| Formula | Space group | Theory | Relative change in magnetic moment per unit volumetric strain, (dM/M)/(dV/V) | Modulus of hydrostatic compression [GPa] |
|---|---|---|---|---|
| La4AlSi3 | Pmm2 | r2SCAN | 0.41 | 62.8 |
| RuVB₂ | Pmc2₁ | r2SCAN | 18.8 | 276 |
| WMn₂Ba₃O₉ | P-3m1 | r2SCAN+U | 0.33 | 142 |
| CuCa₂Ge | P2₁/m | r2SCAN | 9.59 | 40.8 |